amorphous HfO₂ surface with an OH density of 6.7 nm⁻², reaction O-H* + GaMe3 → O-GaMe2* + CH4 (GaMe3 = trimethylgallium) at a full inhibitor layer of butanethiol (bound by BuSH + OH* → C4H9S* + H2O; 3.3 per nm²), less one molecule per cell,, 1.19 nm² supercell, gas pressure 10 Pa by transition-state theory on ωB97M-V//r²SCAN+rVV10 (remark: not checked against measurements; one patch of a glass that a learned potential made; with estimated vibrations) => E_a(from adsorbed state, 250 °C) in the Arrhenius rate law 1.06 eV, log10 of the first-order rate constant for reaction of the adsorbed species, in s⁻¹, at 250 °C 2.9, log10 k_r (reverse reaction, k_r in s⁻¹) at 250 °C 1.4, E_a for desorption of the gaseous product (Arrhenius, 250 °C) 0.05 eV, log10 of the rate coefficient for desorption of the gaseous product in s⁻¹ at 250 °C 12.2, log10 γ (γ = reaction probability per collision) at 250 °C -6.4
(110) face of molybdenum with a half monolayer of atomic oxygen adsorbed in threefold hollow positions (2×1 periodicity), reaction HfCl4 → HfCl3* + Cl* at a full inhibitor layer of aniline (bound by aniline → C6H6N* + ½ H2; 3.9 per nm²), less one molecule per cell,, surface cell area 1.82 nm² by optB88-vdW//r²SCAN+rVV10 (remark: not checked against measurements) => reaction energy to the adsorbed products, relative to the separated reactants -1.08 eV
bare Ru(0001), reaction Ru(EtCp)2 → C14H17Ru* + H* (by C-H scission; Ru(EtCp)2 = bis(ethylcyclopentadienyl)ruthenium) at a full inhibitor layer of CF3C2H4SH (bound by CF3C2H4SH → C3H4SF3* + ½ H2; 5.7 per nm²), 1.57 nm² cell by r²SCAN+rVV10 (remark: not checked against measurements; from a constrained structure, not a true saddle) => E_TS relative to the separated reactants 6.38 eV, barrier height measured from the adsorbed state 6.94 eV, shift of the transition-state energy by the inhibitor, inhibited less uninhibited surface, each at its best site 8.67 eV
bare Cu(111), reaction HfCp(OMe)3 → Hf(OMe)3* + C5H5* (HfCp(OMe)3 = (cyclopentadienyl)trimethoxohafnium), 0.88 nm² cell, gas at 10 Pa by transition-state theory on r²SCAN+rVV10 (remark: this method missed its lab check on sticking probabilities; crowded by its periodic images; the product can fall back, so it assumes a further step that takes 1 s) => log₁₀ of the net reaction rate per surface site (s⁻¹) at 150 °C, side reactions ignored 3.0, log₁₀ of the net reaction rate per surface site (s⁻¹) at 250 °C, side reactions ignored 1.6, log₁₀ of the net reaction rate per surface site (s⁻¹) at 350 °C, side reactions ignored -0.4, log₁₀ of the net reaction rate per surface site (s⁻¹) at 450 °C, side reactions ignored -2.1
amorphous SiO2 with 4.1 OH per nm², H2O adsorbed on a full inhibitor layer of (dimethylamino)dimethyl(octyl)silane (bound by SiMe2(nOct)(NMe2) + H* → SiC10H23* + C2H7N; 2.8 per nm²), 1.45 nm² cell, gas at 10 Pa by transition-state theory on ωB97M-V//r²SCAN+rVV10 (remark: r2SCAN+rVV10 missed its lab check on layers' densities and losses; one patch of a glass that a learned potential made; the reference surface relaxed to a lower form; the slab has a lower form) => log10 of the equilibrium fractional coverage by the intact molecule at 250 °C, ignoring reactions -7.5
bare tungsten(110), MoCl5 adsorbed on a full inhibitor layer of butylsilane (bound by SiH3(nBu) → SiC4H11* + ½ H2; 4.7 per nm²), less one molecule per cell,, surface cell area 1.48 nm² by optB88-vdW//r²SCAN+rVV10 (remark: not checked against measurements; the adsorbed precursor is ionized, so this holds only at about one per cell; the reference layer relaxed to a lower form) => adsorption energy of the intact molecule, negative when bound -2.02 eV
CoSi₂(111) terminating in a Si-Co-Si sandwich layer, without adsorbates, reaction Hf(NMe2)4 → C8H23HfN4* + H* (by C-H scission; Hf(NMe2)4 = tetrakis(dimethylamido)hafnium) at a full inhibitor layer of (dimethylamino)trimethylsilane (bound by SiMe3(NMe2) → SiC5H14N* + H*; 2.7 per nm²), less one molecule per cell,, surface cell area 1.10 nm² by r²SCAN+rVV10 => transition-state Bader charge of the reacting Si atom 0.60 e, transition-state Bader charge of the reacting C atom 0.55 e, transition-state Bader charge of the reacting H atom -0.22 e
amorphous Al₂O₃ surface with an OH density of 7.2 nm⁻², reaction O-[C4H12NSi]* + MoO2(acac)2 → O-MoO(acac)2(O[C4H12NSi])* (MoO2(acac)2 = bis(acetylacetonato)dioxomolybdenum) at a full inhibitor layer of bis(dimethylamino)dimethylsilane (bound by SiMe2(NMe2)2 + H* → SiC4H12N* + C2H7N; 1.8 per nm²), surface cell area 1.11 nm² by r²SCAN+rVV10 (remark: one patch of a glass that a learned potential made; the slab has a lower form) => shorter reacting Si-O distance at the transition state 1.78 Å, reacting Si-O distance at the transition state (longer of two) 1.83 Å, interatomic distance between the reacting molybdenum and oxygen atoms at the transition state 2.44 Å
amorphous WO₃ with an OH density of 4.1 nm⁻², as a model of native W oxide, reaction MoCl5 → MoCl4* + Cl* at a full inhibitor layer of butylphosphonic acid (bound by BuPO3H2 + OH* → PC4H10O3* + H2O; 1.4 per nm²), surface cell area 1.46 nm² by optB88-vdW//r²SCAN+rVV10 (remark: not checked against measurements; from a constrained structure, not a true saddle; one patch of a glass that a learned potential made; the top may be a constrained point on the way into the layer) => E_TS relative to the separated reactants -0.37 eV, shift of the transition-state energy by the inhibitor, inhibited less uninhibited surface, each at its best site 0.44 eV
amorphous MoO3 with 4.1 OH per nm² (a model of molybdenum's native oxide), reaction Mo(C6H6)2 → C12H11Mo* + H* (by C-H scission, and then H2O leaves to the gas, taking the surface's OH with it), 1.46 nm² cell, gas at 10 Pa by transition-state theory on rev-vdW-DF2//r²SCAN+rVV10 (remark: this method missed its lab check on sticking probabilities; a higher saddle may lie on the way; a lower path may exist; a structure isn't fully relaxed; an upper limit; its electronic state is in doubt; one patch of a glass that a learned potential made; other bonds change too; the path was followed in a higher electronic state) => log₁₀ of the net reaction rate per surface site (s⁻¹) at 150 °C, side reactions ignored 0.0, log₁₀ of the net reaction rate per surface site (s⁻¹) at 250 °C, side reactions ignored 3.3, log₁₀ of the net reaction rate per surface site (s⁻¹) at 350 °C, side reactions ignored 4.1, log₁₀ of the net reaction rate per surface site (s⁻¹) at 450 °C, side reactions ignored 4.1
bare C54-TiSi2(001), reaction Hf(NMe2)4 → C8H23HfN4* + H* (by C-H scission; Hf(NMe2)4 = tetrakis(dimethylamido)hafnium) at a full inhibitor layer of butylphosphonic acid (bound by BuPO3H2 → PC4H10O3* + H*; 3.8 per nm²), less one molecule per cell,, 1.57 nm² cell, gas at 10 Pa by transition-state theory on optB88-vdW//r²SCAN+rVV10 (remark: not checked against measurements; the slab has a lower form; with estimated vibrations) => log10 of the first-order rate constant for reaction of the adsorbed species, in s⁻¹, at 250 °C -1.1
bare cubic TaN(100), distorted, H2 adsorbed on a full inhibitor layer of acetic acid (bound by AcOH → C2H3O2* + ½ H2; 5.2 per nm²), surface cell area 1.54 nm² by optB88-vdW//r²SCAN+rVV10 (remark: r2SCAN+rVV10 missed its lab check on layers' densities and losses; the ideal slab's distortion is peculiar to this cell) => adsorption energy of the intact molecule, negative when bound -0.08 eV
clean (100) surface of TiN, Mo(CO)6 adsorbed on a full inhibitor layer of 1-hexyne (bound by BuCCH → C6H9* + ½ H2; 5.6 per nm²), 1.78 nm² supercell, gas pressure 10 Pa by transition-state theory on rev-vdW-DF2//r²SCAN+rVV10 (remark: not checked against measurements; its electronic state is in doubt; with estimated vibrations) => log10 of the equilibrium fractional coverage by the intact molecule at 250 °C, ignoring reactions -10.7
β-Si3N4(0001) with 6.0 OH and 6.0 NH per nm², carrying the product of O-H* + Mo(MeCp)(CO)2(NO) → O-Mo(CO)2(NO)* + MeCpH, reaction Mo(CO)2(NO)* + H2 → MoH(CO)2(NO)* + H* (with that H on an atom that held the fragment), 1.50 nm² supercell, gas pressure 10 Pa by transition-state theory on optB88-vdW//r²SCAN+rVV10 (remark: not checked against measurements; the precursor's own reaction is doubtful; the slab has a lower form; with estimated vibrations) => log10 of the first-order rate constant for reaction of the adsorbed species, in s⁻¹, at 250 °C 2.9
non-crystalline RuO₂ skin on Ru(0001) carrying 3.8 OH groups per nm² (native oxide of ruthenium, modelled), HfCl4 adsorbed on a full inhibitor layer of pyridine (bound by pyridine → pyridine*; 1.9 per nm²), 1.57 nm² supercell, gas pressure 10 Pa by transition-state theory on r²SCAN+rVV10 (remark: not checked against measurements; one patch of a glass that a learned potential made; the reference layer relaxed to a lower form; with estimated vibrations) => log10 of the equilibrium fractional coverage by the intact molecule at 250 °C, ignoring reactions 0.0
bare cobalt(0001), reaction CoCp2 → C10H9Co* + H* (by C-H scission; CoCp2 = bis(cyclopentadienyl)cobalt) at a full inhibitor layer of acetic acid (bound by AcOH → C2H3O2* + ½ H2; 6.8 per nm²), less one molecule per cell,, 1.47 nm² supercell, gas pressure 10 Pa by transition-state theory on optB88-vdW//r²SCAN+rVV10 (remark: not checked against measurements; its electronic state is in doubt; the inhibitors move aside, over an unknown barrier; with estimated vibrations) => E_a(from adsorbed state, 250 °C) in the Arrhenius rate law 1.19 eV, log10 of the first-order rate constant for reaction of the adsorbed species, in s⁻¹, at 250 °C -0.2
hydroxyl-covered wurtzite ZnO(0001) (bridging OH coverage 5.6 nm⁻²), MoO2Cl2 adsorbed on a full inhibitor layer of (dimethylamino)trimethylsilane (bound by SiMe3(NMe2) + H* → SiC3H9* + C2H7N; 2.8 per nm²), less one molecule per cell,, 1.44 nm² supercell, gas pressure 10 Pa by transition-state theory on HSE06-D3(BJ)//r²SCAN+rVV10 (remark: not checked against measurements; the polar slab has an unscreened field; with estimated vibrations) => log10 of the equilibrium fractional coverage by the intact molecule at 400 °C, ignoring reactions 0.0